Simulation summary

- Hf4S3Te4Se, sheet: PBEsol DOS near E$_F$ (about ±0.4 eV) 0.155 states/eV per atom